Computed values

Formula	Space group	experiment	Theory	Result
C<sub>26</sub>H<sub>20</sub>O<sub>4</sub>	P-1, No. 2	-	r2SCAN+rVV10	hole effective mass at 12° from the normal to the ac plane 4.7 m₀; hole effective mass at 19° from the normal to the ab plane 8.2 m₀; m<sub>h</sub>* (18° from a) 30 m₀
Sr<sub>2</sub>SnS<sub>5</sub>	P2<sub>1</sub>2<sub>1</sub>2, No. 18	Sr2SnS5 (monoclinic): band gap = 2.38 eV	DFT-HSE06	theoretical band gap 1.95 eV
Pt<sub>2</sub>Cu<sub>5</sub>Ge	Pbam, No. 55	-	DFT-r2SCAN	enthalpy of formation -0.19 eV atom⁻¹
C<sub>6</sub>H<sub>14</sub>ClNO	P2<sub>1</sub>, No. 4	-	r2SCAN+rVV10 shifted to the HSE06 gap	refractive index at 589 nm for light polarized at 33° to a 1.58; refractive index at 589 nm for light polarized along b 1.60; refractive index at 589 nm at 22° to the c axis 1.61